With r2SCAN, we obtain for BaCa4Zn5 in P4/mmm an imaginary part of the interband dielectric function at 0.5 eV of 96, an imaginary part of the interband dielectric function at 0.75 eV of 37, an imaginary part of the interband dielectric function at 1 eV of 18, an imaginary part of the interband dielectric function at 1.25 eV of 9.9, an imaginary part of the interband dielectric function at 1.5 eV of 8.0 and an imaginary part of the interband dielectric function at 2 eV of 9.5. With r2SCAN, we obtain for Pt3In2Bi in Cmcm an imaginary part of the interband dielectric function at 0.5 eV of 136, an imaginary part of the interband dielectric function at 0.75 eV of 63, an imaginary part of the interband dielectric function at 1 eV of 40, an imaginary part of the interband dielectric function at 1.25 eV of 26, an imaginary part of the interband dielectric function at 1.5 eV of 18 and an imaginary part of the interband dielectric function at 2 eV of 14. With r2SCAN, we obtain for ScPd6As in P4/mmm an imaginary part of the interband dielectric function at 3 eV of 16 and an imaginary part of the interband dielectric function at 5 eV of 8.5. With r2SCAN, we obtain for La8CoRu2 in C2/m an imaginary part of the interband dielectric function at 0.5 eV of 86, an imaginary part of the interband dielectric function at 0.75 eV of 56, an imaginary part of the interband dielectric function at 1 eV of 42, an imaginary part of the interband dielectric function at 1.25 eV of 31, an imaginary part of the interband dielectric function at 1.5 eV of 28 and an imaginary part of the interband dielectric function at 2 eV of 20. Calculations on YBiTe in I4/mmm with r²SCAN+rVV10 yield an imaginary part of the interband dielectric function at 3 eV of 13 and an imaginary part of the interband dielectric function at 5 eV of 9.5. With r2SCAN, we obtain for HfCoRuIn in F-43m an imaginary part of the interband dielectric function at 3 eV of 16 and an imaginary part of the interband dielectric function at 5 eV of 11. With r2SCAN, we obtain for Pt2AgZn2 in P4/mbm an imaginary part of the interband dielectric function at 3 eV of 8.8 and an imaginary part of the interband dielectric function at 5 eV of 5.1. With r2SCAN, we obtain for Sc3Pd4Ga in P4/mmm an imaginary part of the interband dielectric function at 0.5 eV of 73, an imaginary part of the interband dielectric function at 0.75 eV of 48, an imaginary part of the interband dielectric function at 1 eV of 26, an imaginary part of the interband dielectric function at 1.25 eV of 17, an imaginary part of the interband dielectric function at 1.5 eV of 10 and an imaginary part of the interband dielectric function at 2 eV of 5.2. Calculations on Ca4RhAu in P4/mmm with r2SCAN yield an imaginary part of the interband dielectric function at 3 eV of 5.3 and an imaginary part of the interband dielectric function at 5 eV of 3.7. Calculations on CaInGa in C2/m with r2SCAN yield an imaginary part of the interband dielectric function at 0.5 eV of 29, an imaginary part of the interband dielectric function at 0.75 eV of 28, an imaginary part of the interband dielectric function at 1 eV of 28, an imaginary part of the interband dielectric function at 1.25 eV of 24, an imaginary part of the interband dielectric function at 1.5 eV of 27 and an imaginary part of the interband dielectric function at 2 eV of 30. Calculations on Sn2SbSe6 in C2/m with r²SCAN+rVV10 yield an imaginary part of the interband dielectric function at 3 eV of 5.3 and an imaginary part of the interband dielectric function at 5 eV of 12. Calculations on MgRhCu in Imma with r2SCAN yield an imaginary part of the interband dielectric function at 0.5 eV of 68, an imaginary part of the interband dielectric function at 0.75 eV of 48, an imaginary part of the interband dielectric function at 1 eV of 36, an imaginary part of the interband dielectric function at 1.25 eV of 24, an imaginary part of the interband dielectric function at 1.5 eV of 24 and an imaginary part of the interband dielectric function at 2 eV of 17. With r2SCAN, we obtain for PdSe2 in C2/m an imaginary part of the interband dielectric function at 0.5 eV of 64, an imaginary part of the interband dielectric function at 0.75 eV of 53, an imaginary part of the interband dielectric function at 1 eV of 30, an imaginary part of the interband dielectric function at 1.25 eV of 26, an imaginary part of the interband dielectric function at 1.5 eV of 25 and an imaginary part of the interband dielectric function at 2 eV of 18. Calculations on SrBi3 in Pm-3m with r²SCAN+rVV10 yield an imaginary part of the interband dielectric function at 0.5 eV of 70, an imaginary part of the interband dielectric function at 0.75 eV of 57, an imaginary part of the interband dielectric function at 1 eV of 44, an imaginary part of the interband dielectric function at 1.25 eV of 36, an imaginary part of the interband dielectric function at 1.5 eV of 33 and an imaginary part of the interband dielectric function at 2 eV of 16. Calculations on RhPd2Sn4 in R-3m with r2SCAN yield an imaginary part of the interband dielectric function at 0.5 eV of 28, an imaginary part of the interband dielectric function at 0.75 eV of 30, an imaginary part of the interband dielectric function at 1 eV of 29, an imaginary part of the interband dielectric function at 1.25 eV of 24, an imaginary part of the interband dielectric function at 1.5 eV of 16 and an imaginary part of the interband dielectric function at 2 eV of 21. With r2SCAN, we obtain for CaGa2Ge2 in P-3m1 an imaginary part of the interband dielectric function at 0.5 eV of 12, an imaginary part of the interband dielectric function at 0.75 eV of 4.4, an imaginary part of the interband dielectric function at 1 eV of 2.6, an imaginary part of the interband dielectric function at 1.25 eV of 3.4, an imaginary part of the interband dielectric function at 1.5 eV of 6.8 and an imaginary part of the interband dielectric function at 2 eV of 20. With r2SCAN, we obtain for MgAg6Al2 in P42/mnm an imaginary part of the interband dielectric function at 3 eV of 9.1 and an imaginary part of the interband dielectric function at 5 eV of 3.2. With r2SCAN, we obtain for SrRhIrGe2 in P4/nmm an imaginary part of the interband dielectric function at 3 eV of 8.0 and an imaginary part of the interband dielectric function at 5 eV of 5.1. Calculations on BaLa8Co4 in I4/m with r2SCAN yield an imaginary part of the interband dielectric function at 3 eV of 13 and an imaginary part of the interband dielectric function at 5 eV of 3.6. With r2SCAN, we obtain for Y2RhPtSi4 in Amm2 an imaginary part of the interband dielectric function at 3 eV of 11 and an imaginary part of the interband dielectric function at 5 eV of 7.9. With r2SCAN, we obtain for Sr3Ir2C in C2/c an imaginary part of the interband dielectric function at 0.5 eV of 54, an imaginary part of the interband dielectric function at 0.75 eV of 19, an imaginary part of the interband dielectric function at 1 eV of 13, an imaginary part of the interband dielectric function at 1.25 eV of 10, an imaginary part of the interband dielectric function at 1.5 eV of 9.7 and an imaginary part of the interband dielectric function at 2 eV of 7.5. With r2SCAN, we obtain for TiRuAl in Cmcm an imaginary part of the interband dielectric function at 3 eV of 22 and an imaginary part of the interband dielectric function at 5 eV of 12. Calculations on dinickel phosphide (Ni2P) in Pnma with r2SCAN yield an imaginary part of the interband dielectric function at 0.5 eV of 55, an imaginary part of the interband dielectric function at 0.75 eV of 23, an imaginary part of the interband dielectric function at 1 eV of 21, an imaginary part of the interband dielectric function at 1.25 eV of 23, an imaginary part of the interband dielectric function at 1.5 eV of 21 and an imaginary part of the interband dielectric function at 2 eV of 17. With r2SCAN, we obtain for Sc4SiCBi in Cmcm an imaginary part of the interband dielectric function at 3 eV of 13 and an imaginary part of the interband dielectric function at 5 eV of 8.5.